| Crystal | System | Functional | Remark | Vertical level above valence band of bixbyite In2O3 (charge +1 to +2) [eV] | Relaxation energy after the vertical transition from charge +1 to +2 [eV] | Offset ΔQ of the potential energy minima in the configuration coordinate diagram, +2/+1 [amu^½ Å] |
|---|---|---|---|---|---|---|
| V_O near the a-Al<sub>2</sub>O<sub>3</sub>/bixbyite-In<sub>2</sub>O<sub>3</sub>(001) interface | distance to interface 2 = 5.1 Å, in a-Al<sub>2</sub>O<sub>3</sub>, Al coordination number 3 | DFT-HSE06 | one site in one model; one charge is only metastable; a nearby site is lower; a lower state of another sort isn't counted; the defect moves or rebonds away from this site; a lower structure may be missing; this method missed its lab check; includes rebonding | 1.90 | 2.66 | 11.1 |